First-principles data

Compound, Space group, Method, Bulk modulus B_0 [GPa]
Ba5La3Te8, R-3m, r²SCAN+rVV10, 42
Ruddlesden-Popper Ca2MnO4, I41/acd, r2SCAN, 158
Sb2TeBr, R-3m, r²SCAN+rVV10, 24
orthorhombic Nd2 P1 Si1, Cmcm, r²SCAN+rVV10, 81